{"compound": "UGa3", "space_group": "Pm-3m, #221", "method": "HISS", "magnetic moment per atom [Bohr magnetons per atom]": 0.0}